First-principles data

PBEsol on r2SCAN geometries run on an extra Ni atom in amorphous La2O3, mean over cells' lowest sites (remark: not checked against measurements; a learned potential made the glass; this method may prefer other sites) finished: trap level Et − Ev (3+/2+) = 0.45 eV, trap level Et − Ev (2+/+) = 1.25 eV
DD-r2SCAN run on 4H-carborundum, nearest-neighbor Mg_Si–Cᵢ pair, at the k site of Si, total magnetic moment 0 μ_B for q = 0 and 1 μ_B for q = -1 finished: trap level Et − Ev (0/−) = 1.98 eV, trap depth Ec − Et (0/−) = 1.52 eV
HSE06 run on GaAl₃P₄ (space group P4̄3m), vanadium on the Al site, ordered alloy (remark: less sure for a partly filled d or f shell; this method missed its lab check) finished: trap level Et − Ev (0/−) = 1.96 eV, trap depth Ec − Et (0/−) = 0.34 eV
HSE06 run on Zr on Mo's site beside an adatom of H in free-standing monolayer 2H-MoTe2 (remark: the same atoms are lower as another defect; such values missed their lab check) finished: trap level Et − Ev (+/0) = -0.10 eV, trap depth Ec − Et (+/0) = 1.67 eV, ε(+1/0) − E_vac = -5.32 eV, trap level Et − Ev (0/−) = 0.60 eV, trap depth Ec − Et (0/−) = 0.97 eV, ε(0/-1) − E_vac = -4.62 eV
HSE06 run on InAl₇N₈ (space group Cm), Ca_Al defect, ordered compound, not a random alloy, Wyckoff site 2a, 4 × N at d_avg = 1.91 Å (remark: the host's gap may be too narrow; not checked against measurements) finished: trap level Et − Ev (+/0) = 0.24 eV, trap depth Ec − Et (+/0) = 4.30 eV
G0W0@r2SCAN + r2SCAN relaxation energies run on MgZn₇Se₈ (space group F4̄3m), P_Mg defect, ordered alloy (remark: an unsure finite-size correction; a charge may not be stable; the host's gap may be too narrow; not converged with the cell's size; not checked against measurements) finished: trap level Et − Ev (3+/2+) = 0.57 eV
G0W0@r2SCAN + r2SCAN relaxation energies run on Ga₇AlAs₈ (space group F4̄3m), Ba_Ga defect, ordered alloy, 24g site, CN = 4 (As), mean bond 2.46 Å (remark: spin-orbit coupling matters here, and is left out; not converged with the cell's size; not checked against measurements) finished: trap level Et − Ev (0/−) = 0.78 eV
HSE06 run on β-gallium sesquioxide (space group C2/m), nearest-neighbor Hf_Ga–Oᵢ pair, most stable configuration of each charge state (remark: the pair may not be bound; not checked against measurements) finished: trap level Et − Ev (2+/+) = 0.90 eV, dε(+2/+1)/dP, referenced to the VBM = -6 meV/GPa, d(EC − ET)/dp, +2/+1 level = 52 meV/GPa
HSE06 run on cubic diamond (carbon), nearest-neighbor Sn_C–V_C pair, spin-polarized, total moment 1 μB at charge state -1 and 0 μB at charge state -2 finished: trap level Et − Ev (−/2−) = 3.09 eV, trap depth Ec − Et (−/2−) = 2.20 eV
r2SCAN+rVV10 run on sulfur adatom on a single layer of InSe in vacuum, with no substrate (remark: the same atoms are lower as another defect; such values missed their lab check) finished: trap level Et − Ev (+/0) = -0.20 eV, trap depth Ec − Et (+/0) = 2.27 eV, ε(+1/0) − E_vac = -6.46 eV, trap level Et − Ev (0/−) = 2.43 eV, trap depth Ec − Et (0/−) = -0.35 eV, ε(0/-1) − E_vac = -3.84 eV
HSE06 run on zircon-type hafnium(IV) silicate, nearest-neighbor Ti_Hf–V_Hf pair, most stable configuration of each charge state (remark: not checked against measurements) finished: trap level Et − Ev (0/2−) = 1.77 eV, dε(0/-2)/dP, referenced to the VBM = 14 meV/GPa, d(EC − ET)/dp, 0/-2 level = 11 meV/GPa
DD-RSH-CAM run on InAlP₂ (space group P4̄m2), Pb_Al defect (remark: spin-orbit coupling matters here, and is left out; this method missed its lab check) finished: trap level Et − Ev (+/0) = 1.56 eV, trap depth Ec − Et (+/0) = 0.81 eV, trap level Et − Ev (0/−) = 1.90 eV, trap depth Ec − Et (0/−) = 0.47 eV
r²SCAN run on elemental silicon-I, nearest-neighbor S_Si–S_Si pair, spin-polarized, total moment 0 μB at charge state +2 and 1 μB at charge state +1 (remark: depends on the cell's size; this method missed its lab check) finished: trap level Et − Ev (2+/+) = 0.44 eV, trap depth Ec − Et (2+/+) = 0.34 eV
DD-RSH-CAM run on GaAl7N8 (space group Cm), Gd on Al's site, an ordered alloy, on the 2a site with 4 N neighbours at a mean 1.90 Å (remark: 4f levels left out) finished: trap level Et − Ev (+/0) = 0.82 eV, trap depth Ec − Et (+/0) = 5.17 eV
r2SCAN with HSE06 band edges run on ferroelectric lithium metaniobate (space group R3c), Re_Nb defect (remark: spin-orbit coupling matters here, and is left out; less sure for a partly filled d or f shell; a charge may not be stable; the host's gap is unsure) finished: trap level Et − Ev (2+/+) = 3.04 eV, trap depth Ec − Et (2+/+) = 1.99 eV, trap level Et − Ev (+/0) = 3.27 eV, trap depth Ec − Et (+/0) = 1.76 eV, trap level Et − Ev (0/−) = 3.46 eV, trap depth Ec − Et (0/−) = 1.58 eV
r2SCAN with HSE06 band edges run on LiNbO3-type lithium metatantalate, Pt_Ta defect (remark: spin-orbit coupling matters here, and is left out; less sure for a partly filled d or f shell; the carriers may be the host's own; a charge may not be stable; the host's gap is unsure) finished: trap level Et − Ev (3+/2+) = 0.65 eV, trap depth Ec − Et (3+/2+) = 4.79 eV